Simulation summary

At the HISS+SOC level, a two-dimensional (2D) nanosheet of TlCl₂Br [Cm] (1L nanosheet) shows a calculated direct band gap of 3.603 eV.

At the DFT (PBEsol) level, a slab cut parallel to the (10-10) plane of Zr₆CuAs₂ (film thickness ~13 Å, plane indexed on the ordered lattice, Nb replacing the outermost Zr atoms) shows a spin polarization near the Fermi level of 3.39 %.

At the r2SCAN meta-GGA level, a neutral V_Ga center (site 1 of 4) in La₂NiGa₁₀ [I4/mmm] (supercell of 26 atoms) shows an average outward displacement of the defect's nearest neighbors of -0.162 angstrom and a largest displacement magnitude among host-lattice atoms of 0.163 angstrom.

At the HSE06 hybrid DFT level, a neutral V_Cu center in Pt₂CuZn [R-3m] (36-atom simulation cell, with respect to the elemental phases) (remark: doubtful: it includes the strain energy of another functional's geometry) shows a ΔEf of 1.01 eV.

At the DFT (PBEsol) level, Ba₂AuN [R3m] shows a Debye temperature from elastic constants of 163.7 K.

According to PBEsol+DMFT, Y₂Cu₂O₅(100) surface [C2/m] (5.7 Å thick layer) has a largest paramagnetic-state d-shell local moment at long times of 0.708 Bohr magnetons and a largest instantaneous d-shell magnetic moment of 0.897 Bohr magnetons.

At the r2SCAN meta-GGA level, a neutral V_Ru center in YRuIrSi₂ [I-4m2] (25-atom simulation cell, with respect to the elemental phases) shows a ΔEf of 2.26 eV.

According to r2SCAN meta-GGA, the (001) face of Nb (niobium metal) [Cccm] (21.6 Å thick layer) has a surface formation energy of 2.04 J/m^2. When Nb (Im-3m) is measured, the mean surface energy is 2.21 J/m² (at melting point, in vacuum, zero creep).

At the HSE06 hybrid DFT level, a neutral Znᵢ center in Zn₃GeSb₄ [I-42m] (supercell of 32 atoms) shows an electronic density of states near the Fermi level (within about 0.4 eV) of 0.339 states/eV per atom.

At the HSE06 hybrid DFT level, Se substituting for P (site 3 of 3) in Ga8P3As5 [Cm] (1 in 6) shows a calculated largest eigenvalue gap in the neighborhood of the Fermi level of 1.378 eV and a calculated energy of the lowest unoccupied state relative to the highest occupied state of 0.000 eV.

At the DFT (PBEsol) level, a Ge_In center in HfCoPtIn [R3m] (1/8 substitution) shows an energy of substitution of 0.17 eV.

According to r2SCAN meta-GGA, a neutral V_La center in La₃ZrSb₅ [P6₃/mcm] (supercell of 36 atoms) has an electronic density of states near the Fermi level (within about 0.4 eV) of 0.418 states/eV per atom.

According to DFT (PBEsol), GdPdAl(10-10) surface [P-62m] (18.5 Å thick layer) has a mean NN distance of 2.732 angstrom, a film thickness (nucleus to nucleus) of 17.01 angstrom and a minimum nearest-neighbour distance of 2.607 angstrom.

At the DFT (PBEsol) level, Ag substituting for Pt (next to 3 Pt and 3 Te) in mitrofanovite Pt3Te4 [R-3m] (1 in 12) shows an energy of substitution of 1.11 eV.

According to DFT (PBEsol), RbScHgBr₆(11-20) surface [P312] (3.5 Å thick layer) has a surface formation energy of 0.11 J/m^2.

At the HSE03 level, a slab cut parallel to the (001) plane of Ir₂O₂F₃ (film thickness ~11 Å, plane indexed on the ordered lattice, Br replacing the outermost F atoms) shows a net magnetization of 0.14 Bohr magnetons per atom.

According to HSEsol, a neutral Zn_Si center (site 3 of 3) in Ca₂Pt₃ZnSi₄ [P-4m2] (supercell of 40 atoms) has an electronic density of states near the Fermi level (within about 0.4 eV) of 0.311 states/eV per atom.

At the r2SCAN meta-GGA level, Sc₆CoAg₂ [Amm2] shows a unit-cell parameter a of 3.407 angstrom, a cell parameter along the b axis of 14.21 angstrom and a unit cell dimension c of 7.768 angstrom.

At the r2SCAN+rVV10 level, V₂Mo₃Cr₄(10-10) surface [P-3m1] (3.6 Å thick layer) shows a surface formation energy of 3.51 J/m^2.

According to DFT (PBEsol), Sc₂RuCo(110) surface [P4/mmm] (6.6 Å thick layer) has an electronic density of states near the Fermi level (within about 0.2 eV) of 1.153 states/eV per atom.

According to r2SCAN meta-GGA, Zr₂C (dizirconium carbide) [P-3m1] has a unit-cell parameter a of 3.331 angstrom, a unit cell dimension c of 5.451 angstrom, a crystal density of 6.165 g cm⁻³, a mean NN distance of 2.303 angstrom and an average bond length from Zr to its 3 closest atoms of 2.303 angstrom.

At the HSE06 hybrid DFT level, a Zn_Al center in hexagonal close-packed aluminum (1/48 substitution) (remark: doubtful) shows an energy of substitution of 0.16 eV.

According to DFT-LDA, the (010) surface of Ca3Mg2In3 [Immm] (9.8 Å film) (remark: doubtful: it includes the strain energy of another functional's geometry) has a surface formation energy of 0.83 J/m^2.

At the HSE06 hybrid DFT level, Ge₃Si₂(001) surface [I4₁/amd] (d_slab = 7.0 Å, hydrogen termination) shows an E_vac − E_CBM of 2.90 eV.

At the DFT (PBEsol) level, Y₃Rh₂Sn(110) surface [P4/mmm] (9.5 Å thick layer) shows an electronic density of states near the Fermi level (within about 0.2 eV) of 0.741 states/eV per atom.

At the BEEF-vdW level, a neutral I_Tl center in a sheet of LaTlI (24-atom simulation cell, with respect to the elemental phases) (remark: doubtful: it includes the strain energy of another functional's geometry) shows a ΔEf of 0.05 eV.

At the r2SCAN meta-GGA level, BaPt₃As [Cmcm] shows an electronic density of states near the Fermi level (within about 0.2 eV) of 0.478 states/eV per atom.

At the DFT (PBEsol) level, Cd₂Hg₃S₃Se₂ [Imm2] shows a calculated bandgap energy of 0.00 eV.

At the HSE06 hybrid DFT level, a neutral O interstitial in KCdN3O6 [R3] (33-atom cell) shows a largest displacement magnitude among host-lattice atoms of 0.614 angstrom.

According to PET-MAD-S 1.6 (machine-learned potential), Cs₄BeP₂ [R-3m] has a Hill shear modulus of 4.20 GPa, a VRH-averaged elastic modulus E of 11.55 GPa, a C11 of 20.86 GPa, a C12 of 14.44 GPa, a C13 of 9.62 GPa and a C33 of 28.83 GPa.

According to HSE06 hybrid DFT, the (11-20) surface of NbV2C2 [R-3m] (6.0 Å film) (remark: doubtful: it includes the strain energy of another functional's geometry) has a surface formation energy of 3.44 J/m^2.

At the AM05 level, a neutral Pd_In center in PdCu₄In [F-43m] (supercell of 24 atoms) shows an electronic density of states near the Fermi level (within about 0.4 eV) of 0.386 states/eV per atom.